Relaxed structures from a DFT study of atomic H adsorbed on Ni/Si-terminated NiSi(111) precovered with 5.2 I per nm²

They can include metastable forms and reference structures, such as a clean host or a free molecule. Learned potentials proposed many of the starting structures, and made any amorphous part.

A slab (HI6Ni42Si48), relaxed in rev-vdW-DF2 with the first 51 atoms held:
97
Lattice="12.2077 0 0 -3.6401 9.4845 0 0 0 25" pbc="T T F"
Si 10.925 0.632 6
Si 5.643 3.794 6
Si 0.36 6.955 6
Ni 10.224 2.833 6.214
Ni 4.942 5.995 6.214
Ni -0.341 9.156 6.214
Si 5.426 0.475 6.349
Si 0.144 3.637 6.349
Si 7.069 6.798 6.349
Si 1.746 1.488 6.425
Si 8.671 4.65 6.425
Si 3.389 7.811 6.425
Ni 3.874 2.291 6.56
Ni -1.409 5.453 6.56
Ni 5.516 8.614 6.56
Si 8.455 1.331 6.774
Si 3.172 4.492 6.774
Si -2.11 7.654 6.774
Ni 6.365 2.25 7.511
Ni 1.083 5.412 7.511
Ni 8.008 8.573 7.511
Ni -0.119 1.743 7.78
Ni 6.806 4.905 7.78
Ni 1.523 8.066 7.78
Si 9.998 2.662 8.517
Si 4.716 5.824 8.517
Si -0.567 8.985 8.517
Ni 2.372 1.702 8.731
Ni 9.297 4.863 8.731
Ni 4.015 8.025 8.731
Si 6.102 0.357 8.942
Si 4.499 2.505 8.866
Si 0.82 3.518 8.942
Si -0.783 5.667 8.866
Si 7.745 6.68 8.942
Si 6.142 8.828 8.866
Ni 8.229 1.16 9.077
Ni 2.947 4.321 9.077
Ni -2.336 7.483 9.077
Si 0.603 0.2 9.291
Si 7.528 3.361 9.291
Si 2.246 6.522 9.291
Ni 10.721 1.119 10.028
Ni 5.438 4.28 10.028
Ni 0.156 7.441 10.028
Ni 4.236 0.612 10.296
Ni -1.046 3.773 10.296
Ni 5.879 6.934 10.296
Si 2.147 1.531 11.033
Si 9.072 4.692 11.033
Si 3.789 7.854 11.033
Ni 1.426 3.748 11.203
Ni 8.375 6.914 11.248
Ni 6.696 0.58 11.287
Si 8.854 1.391 11.417
Si 5.159 2.395 11.388
Si 3.569 4.541 11.403
Si -0.133 5.552 11.437
Si -1.701 7.718 11.398
Si 6.806 8.721 11.408
Ni 2.022 6.312 11.529
Ni 0.38 0.058 11.622
Ni 7.314 3.205 11.596
Si -0.33 2.249 11.795
Si 6.614 5.401 11.794
Si 1.291 8.534 11.836
Ni 2.824 0.001 12.643
Ni 9.754 3.166 12.677
Ni 4.441 6.267 12.709
Ni 3.271 2.652 12.773
Ni 4.916 8.936 12.785
Ni -1.993 5.784 12.857
Ni 5.749 2.5 13.555
Si 1.279 3.497 13.557
Ni 0.492 5.717 13.612
Si 8.168 6.614 13.603
Ni 7.342 8.806 13.612
Si 6.531 0.3 13.665
Si 2.553 6.672 13.82
Si 9.497 1.167 13.995
Ni -0.489 1.848 13.98
Si 7.852 3.049 14.033
Ni 6.427 5.03 13.992
Si -1.084 7.525 14.039
Si -2.73 9.296 14.001
Si 4.254 4.272 14.053
Ni 1.081 8.329 14.096
Si 4.098 1.111 14.281
Si -1.068 4.151 14.291
Si 5.775 7.312 14.287
H 3.772 1.393 15.714
I 0.679 1.085 16.252
I 7.17 4.247 16.348
I 3.19 4.505 16.392
I 0.126 7.877 16.484
I 5.293 7.933 16.671
I -1.32 4.288 16.781

A slab (HI6Ni42Si48), relaxed in rev-vdW-DF2 with the first 51 atoms held:
97
Lattice="12.2077 0 0 -3.6401 9.4845 0 0 0 25" pbc="T T F"
Si 10.925 0.632 6
Si 5.643 3.794 6
Si 0.36 6.955 6
Ni 10.224 2.833 6.214
Ni 4.942 5.995 6.214
Ni -0.341 9.156 6.214
Si 5.426 0.475 6.349
Si 0.144 3.637 6.349
Si 7.069 6.798 6.349
Si 1.746 1.488 6.425
Si 8.671 4.65 6.425
Si 3.389 7.811 6.425
Ni 3.874 2.291 6.56
Ni -1.409 5.453 6.56
Ni 5.516 8.614 6.56
Si 8.455 1.331 6.774
Si 3.172 4.492 6.774
Si -2.11 7.654 6.774
Ni 6.365 2.25 7.511
Ni 1.083 5.412 7.511
Ni 8.008 8.573 7.511
Ni -0.119 1.743 7.78
Ni 6.806 4.905 7.78
Ni 1.523 8.066 7.78
Si 9.998 2.662 8.517
Si 4.716 5.824 8.517
Si -0.567 8.985 8.517
Ni 2.372 1.702 8.731
Ni 9.297 4.863 8.731
Ni 4.015 8.025 8.731
Si 6.102 0.357 8.942
Si 4.499 2.505 8.866
Si 0.82 3.518 8.942
Si -0.783 5.667 8.866
Si 7.745 6.68 8.942
Si 6.142 8.828 8.866
Ni 8.229 1.16 9.077
Ni 2.947 4.321 9.077
Ni -2.336 7.483 9.077
Si 0.603 0.2 9.291
Si 7.528 3.361 9.291
Si 2.246 6.522 9.291
Ni 10.721 1.119 10.028
Ni 5.438 4.28 10.028
Ni 0.156 7.441 10.028
Ni 4.236 0.612 10.296
Ni -1.046 3.773 10.296
Ni 5.879 6.934 10.296
Si 2.147 1.531 11.033
Si 9.072 4.692 11.033
Si 3.789 7.854 11.033
Ni 6.718 0.571 11.21
Ni 1.44 3.755 11.204
Ni 8.358 6.91 11.248
Si 8.862 1.373 11.419
Si 5.163 2.383 11.439
Si 3.576 4.532 11.418
Si -0.115 5.553 11.417
Si -1.697 7.731 11.414
Si 6.801 8.723 11.405
Ni 7.323 3.147 11.528
Ni 2.022 6.34 11.54
Ni 0.388 0.052 11.611
Si -0.296 2.256 11.795
Si 6.595 5.369 11.821
Si 1.312 8.557 11.816
Ni 2.826 0.03 12.684
Ni 9.729 3.113 12.728
Ni 4.414 6.287 12.707
Ni 3.286 2.646 12.822
Ni -1.985 5.778 12.78
Ni 4.903 8.988 12.838
Si 6.527 0.377 13.563
Ni 5.782 2.594 13.614
Si 1.282 3.52 13.573
Ni 0.454 5.711 13.624
Si 8.21 6.608 13.596
Ni 7.388 8.826 13.59
Si 7.832 3.484 13.859
Si 2.517 6.538 13.889
Ni -0.474 1.887 13.983
Si -1.093 7.528 13.987
Ni 1.076 8.323 14.043
Si -2.715 9.387 14.049
Si 9.556 1.138 14.102
Si 4.228 4.309 14.1
Ni 6.385 5.155 14.061
Si 5.812 7.375 14.185
Si 4.179 1.118 14.333
Si -1.113 4.171 14.278
H 3.624 4.48 15.466
I 0.445 1.189 16.326
I 2.112 7.501 16.336
I 8.605 1.246 16.476
I 5.984 6.403 16.542
I -1.611 4.776 16.664
I 4.22 1.653 16.798

A slab (HI6Ni42Si48), relaxed in rev-vdW-DF2 with the first 51 atoms held:
97
Lattice="12.2077 0 0 -3.6401 9.4845 0 0 0 25" pbc="T T F"
Si 10.925 0.632 6
Si 5.643 3.794 6
Si 0.36 6.955 6
Ni 10.224 2.833 6.214
Ni 4.942 5.995 6.214
Ni -0.341 9.156 6.214
Si 5.426 0.475 6.349
Si 0.144 3.637 6.349
Si 7.069 6.798 6.349
Si 1.746 1.488 6.425
Si 8.671 4.65 6.425
Si 3.389 7.811 6.425
Ni 3.874 2.291 6.56
Ni -1.409 5.453 6.56
Ni 5.516 8.614 6.56
Si 8.455 1.331 6.774
Si 3.172 4.492 6.774
Si -2.11 7.654 6.774
Ni 6.365 2.25 7.511
Ni 1.083 5.412 7.511
Ni 8.008 8.573 7.511
Ni -0.119 1.743 7.78
Ni 6.806 4.905 7.78
Ni 1.523 8.066 7.78
Si 9.998 2.662 8.517
Si 4.716 5.824 8.517
Si -0.567 8.985 8.517
Ni 2.372 1.702 8.731
Ni 9.297 4.863 8.731
Ni 4.015 8.025 8.731
Si 6.102 0.357 8.942
Si 4.499 2.505 8.866
Si 0.82 3.518 8.942
Si -0.783 5.667 8.866
Si 7.745 6.68 8.942
Si 6.142 8.828 8.866
Ni 8.229 1.16 9.077
Ni 2.947 4.321 9.077
Ni -2.336 7.483 9.077
Si 0.603 0.2 9.291
Si 7.528 3.361 9.291
Si 2.246 6.522 9.291
Ni 10.721 1.119 10.028
Ni 5.438 4.28 10.028
Ni 0.156 7.441 10.028
Ni 4.236 0.612 10.296
Ni -1.046 3.773 10.296
Ni 5.879 6.934 10.296
Si 2.147 1.531 11.033
Si 9.072 4.692 11.033
Si 3.789 7.854 11.033
Ni 1.429 3.72 11.213
Ni 8.378 6.903 11.202
Ni 6.67 0.565 11.329
Si 8.83 1.355 11.411
Si 5.172 2.392 11.401
Si 3.563 4.522 11.393
Si -1.693 7.7 11.364
Si 6.79 8.713 11.448
Si -0.119 5.54 11.485
Ni 7.317 3.202 11.633
Ni 2.023 6.306 11.577
Ni -3.261 9.475 11.56
Si 6.647 5.405 11.738
Si -0.322 2.215 11.814
Si 1.29 8.526 11.813
Ni 2.831 -0.001 12.6
Ni 9.768 3.141 12.597
Ni 4.488 6.272 12.636
Ni 3.305 2.627 12.798
Ni -2.016 5.829 12.848
Ni 4.869 8.931 12.828
Ni 5.761 2.404 13.6
Si 1.288 3.437 13.582
Si 8.178 6.716 13.563
Ni 0.504 5.731 13.705
Ni 7.349 8.884 13.652
Si 0.896 0.164 13.931
Si 4.388 4.27 13.922
Ni 6.547 4.976 13.9
Si 2.652 6.753 13.854
Si 9.491 1.171 13.998
Ni -0.534 1.919 14.038
Si 7.87 2.968 14.028
Si -1.271 7.642 13.971
Ni 1.005 8.25 14.042
Si 6.596 0.211 14.107
Si -1.073 4.176 14.146
Si 5.825 7.285 14.249
Si 4.106 1.022 14.293
H 5.528 7.314 15.713
I 3.286 5.245 16.173
I 0.01 7.152 16.244
I 7.512 4.463 16.273
I -0.986 3.111 16.502
I 7.264 0.144 16.635
I 3.218 1.442 16.619

A slab (HI6Ni42Si48), relaxed in rev-vdW-DF2 with the first 51 atoms held:
97
Lattice="12.2077 0 0 -3.6401 9.4845 0 0 0 25" pbc="T T F"
Si 10.925 0.632 6
Si 5.643 3.794 6
Si 0.36 6.955 6
Ni 10.224 2.833 6.214
Ni 4.942 5.995 6.214
Ni -0.341 9.156 6.214
Si 5.426 0.475 6.349
Si 0.144 3.637 6.349
Si 7.069 6.798 6.349
Si 1.746 1.488 6.425
Si 8.671 4.65 6.425
Si 3.389 7.811 6.425
Ni 3.874 2.291 6.56
Ni -1.409 5.453 6.56
Ni 5.516 8.614 6.56
Si 8.455 1.331 6.774
Si 3.172 4.492 6.774
Si -2.11 7.654 6.774
Ni 6.365 2.25 7.511
Ni 1.083 5.412 7.511
Ni 8.008 8.573 7.511
Ni -0.119 1.743 7.78
Ni 6.806 4.905 7.78
Ni 1.523 8.066 7.78
Si 9.998 2.662 8.517
Si 4.716 5.824 8.517
Si -0.567 8.985 8.517
Ni 2.372 1.702 8.731
Ni 9.297 4.863 8.731
Ni 4.015 8.025 8.731
Si 6.102 0.357 8.942
Si 4.499 2.505 8.866
Si 0.82 3.518 8.942
Si -0.783 5.667 8.866
Si 7.745 6.68 8.942
Si 6.142 8.828 8.866
Ni 8.229 1.16 9.077
Ni 2.947 4.321 9.077
Ni -2.336 7.483 9.077
Si 0.603 0.2 9.291
Si 7.528 3.361 9.291
Si 2.246 6.522 9.291
Ni 10.721 1.119 10.028
Ni 5.438 4.28 10.028
Ni 0.156 7.441 10.028
Ni 4.236 0.612 10.296
Ni -1.046 3.773 10.296
Ni 5.879 6.934 10.296
Si 2.147 1.531 11.033
Si 9.072 4.692 11.033
Si 3.789 7.854 11.033
Ni 6.717 0.6 11.218
Ni 1.427 3.727 11.238
Ni 8.369 6.904 11.198
Si 8.86 1.381 11.398
Si 5.156 2.404 11.405
Si 3.564 4.553 11.411
Si -0.124 5.555 11.421
Si -1.697 7.704 11.419
Si 6.814 8.711 11.45
Ni -3.245 9.475 11.536
Ni 7.31 3.208 11.608
Ni 2.025 6.366 11.594
Si -0.345 2.208 11.828
Si 6.618 5.411 11.798
Si 1.329 8.562 11.768
Ni 9.746 3.164 12.616
Ni -0.842 9.434 12.742
Ni 3.299 2.637 12.832
Ni -2.015 5.84 12.837
Ni 4.415 6.275 12.765
Ni 4.915 8.936 12.787
Si 6.562 0.329 13.566
Ni 5.748 2.502 13.598
Si 1.263 3.436 13.592
Ni 0.46 5.678 13.617
Si 8.182 6.715 13.563
Ni 7.378 8.9 13.661
Si 0.877 0.283 13.866
Si 9.467 1.193 13.989
Si 7.864 3.055 14.028
Ni 6.467 5.067 13.994
Si 2.522 6.372 14.018
Ni 1.143 8.204 13.957
Ni -0.574 1.973 14.072
Si 4.309 4.282 14.069
Si -1.034 7.455 14.14
Si -1.121 4.214 14.183
Si 4.195 0.992 14.266
Si 5.794 7.356 14.287
H 2.392 7.745 14.941
I 7.444 4.369 16.31
I 3.22 4.744 16.431
I -1.001 3.175 16.531
I -1.904 7.448 16.544
I 5.445 8.01 16.692
I 4.112 1.048 16.752

A slab (HI6Ni42Si48), relaxed in rev-vdW-DF2 with the first 51 atoms held:
97
Lattice="12.2077 0 0 -3.6401 9.4845 0 0 0 25" pbc="T T F"
Si 10.925 0.632 6
Si 5.643 3.794 6
Si 0.36 6.955 6
Ni 10.224 2.833 6.214
Ni 4.942 5.995 6.214
Ni -0.341 9.156 6.214
Si 5.426 0.475 6.349
Si 0.144 3.637 6.349
Si 7.069 6.798 6.349
Si 1.746 1.488 6.425
Si 8.671 4.65 6.425
Si 3.389 7.811 6.425
Ni 3.874 2.291 6.56
Ni -1.409 5.453 6.56
Ni 5.516 8.614 6.56
Si 8.455 1.331 6.774
Si 3.172 4.492 6.774
Si -2.11 7.654 6.774
Ni 6.365 2.25 7.511
Ni 1.083 5.412 7.511
Ni 8.008 8.573 7.511
Ni -0.119 1.743 7.78
Ni 6.806 4.905 7.78
Ni 1.523 8.066 7.78
Si 9.998 2.662 8.517
Si 4.716 5.824 8.517
Si -0.567 8.985 8.517
Ni 2.372 1.702 8.731
Ni 9.297 4.863 8.731
Ni 4.015 8.025 8.731
Si 6.102 0.357 8.942
Si 4.499 2.505 8.866
Si 0.82 3.518 8.942
Si -0.783 5.667 8.866
Si 7.745 6.68 8.942
Si 6.142 8.828 8.866
Ni 8.229 1.16 9.077
Ni 2.947 4.321 9.077
Ni -2.336 7.483 9.077
Si 0.603 0.2 9.291
Si 7.528 3.361 9.291
Si 2.246 6.522 9.291
Ni 10.721 1.119 10.028
Ni 5.438 4.28 10.028
Ni 0.156 7.441 10.028
Ni 4.236 0.612 10.296
Ni -1.046 3.773 10.296
Ni 5.879 6.934 10.296
Si 2.147 1.531 11.033
Si 9.072 4.692 11.033
Si 3.789 7.854 11.033
Ni 6.71 0.584 11.24
Ni 1.438 3.734 11.204
Ni 8.365 6.915 11.233
Si 8.859 1.396 11.408
Si 5.149 2.399 11.417
Si 3.573 4.534 11.397
Si -0.125 5.548 11.433
Si -1.708 7.711 11.408
Si 6.809 8.72 11.412
Ni 0.379 0.055 11.616
Ni 7.302 3.209 11.616
Ni 2.022 6.344 11.559
Si -0.332 2.243 11.799
Si 6.608 5.407 11.803
Si 1.305 8.547 11.838
Ni 2.826 0.004 12.616
Ni 9.748 3.173 12.662
Ni 4.442 6.279 12.666
Ni 3.264 2.678 12.848
Ni -2.014 5.785 12.814
Ni 4.922 8.938 12.775
Si 6.592 0.374 13.587
Ni 5.726 2.536 13.613
Si 1.255 3.548 13.562
Ni 0.406 5.724 13.635
Si 8.168 6.632 13.595
Ni 7.352 8.831 13.622
Si 2.518 6.296 13.881
Si 9.489 1.188 13.988
Ni -0.511 1.901 14.008
Si 7.86 3.053 14.036
Ni 6.407 5.038 13.995
Si -1.077 7.522 13.999
Si -2.718 9.325 14.02
Ni 1.149 8.246 14.105
Si 4.177 1.025 14.165
Si 4.203 4.321 14.183
Si -1.123 4.172 14.298
Si 5.769 7.319 14.262
H 2.535 7.637 14.805
I 0.498 1.154 16.288
I 7.405 4.319 16.312
I 4.26 0.066 16.536
I 3.406 4.269 16.626
I 5.251 7.906 16.65
I -1.034 4.821 16.74

A slab (I6Ni42Si48), relaxed in rev-vdW-DF2 with the first 51 atoms held:
96
Lattice="12.2077 0 0 -3.6401 9.4845 0 0 0 25" pbc="T T F"
Si 10.925 0.632 6
Si 5.643 3.794 6
Si 0.36 6.955 6
Ni 10.224 2.833 6.214
Ni 4.942 5.995 6.214
Ni -0.341 9.156 6.214
Si 5.426 0.475 6.349
Si 0.144 3.637 6.349
Si 7.069 6.798 6.349
Si 1.746 1.488 6.425
Si 8.671 4.65 6.425
Si 3.389 7.811 6.425
Ni 3.874 2.291 6.56
Ni -1.409 5.453 6.56
Ni 5.516 8.614 6.56
Si 8.455 1.331 6.774
Si 3.172 4.492 6.774
Si -2.11 7.654 6.774
Ni 6.365 2.25 7.511
Ni 1.083 5.412 7.511
Ni 8.008 8.573 7.511
Ni -0.119 1.743 7.78
Ni 6.806 4.905 7.78
Ni 1.523 8.066 7.78
Si 9.998 2.662 8.517
Si 4.716 5.824 8.517
Si -0.567 8.985 8.517
Ni 2.372 1.702 8.731
Ni 9.297 4.863 8.731
Ni 4.015 8.025 8.731
Si 6.102 0.357 8.942
Si 4.499 2.505 8.866
Si 0.82 3.518 8.942
Si -0.783 5.667 8.866
Si 7.745 6.68 8.942
Si 6.142 8.828 8.866
Ni 8.229 1.16 9.077
Ni 2.947 4.321 9.077
Ni -2.336 7.483 9.077
Si 0.603 0.2 9.291
Si 7.528 3.361 9.291
Si 2.246 6.522 9.291
Ni 10.721 1.119 10.028
Ni 5.438 4.28 10.028
Ni 0.156 7.441 10.028
Ni 4.236 0.612 10.296
Ni -1.046 3.773 10.296
Ni 5.879 6.934 10.296
Si 2.147 1.531 11.033
Si 9.072 4.692 11.033
Si 3.789 7.854 11.033
Ni 6.724 0.574 11.189
Ni 1.44 3.755 11.227
Ni 8.351 6.902 11.263
Si 8.861 1.375 11.415
Si 3.578 4.54 11.406
Si -0.109 5.56 11.406
Si -1.705 7.719 11.413
Si 6.798 8.719 11.405
Si 5.169 2.381 11.456
Ni 7.317 3.146 11.536
Ni 0.386 0.047 11.614
Ni 2.028 6.375 11.615
Si -0.313 2.244 11.794
Si 6.573 5.368 11.83
Si 1.322 8.571 11.8
Ni 4.449 6.324 12.625
Ni 2.829 0.01 12.67
Ni 9.715 3.108 12.733
Ni 3.277 2.615 12.816
Ni -1.99 5.767 12.774
Ni 4.906 8.991 12.834
Si 6.547 0.403 13.545
Si 1.259 3.476 13.587
Ni 0.425 5.667 13.619
Si 8.203 6.581 13.612
Ni 7.396 8.809 13.589
Ni 5.751 2.6 13.656
Si 7.814 3.493 13.857
Ni -0.477 1.864 13.989
Si 4.183 4.352 14.001
Si 2.55 6.171 14.024
Si -1.066 7.5 13.988
Ni 1.133 8.23 14.001
Si -2.7 9.346 14.046
Si 9.55 1.13 14.101
Ni 6.339 5.15 14.083
Si 5.798 7.381 14.177
Si 4.195 1.029 14.294
Si -1.134 4.152 14.283
I 0.443 1.13 16.326
I 2.196 7.518 16.271
I 8.607 1.247 16.479
I 5.947 6.395 16.545
I 4.225 1.648 16.745
I -1.616 4.754 16.672
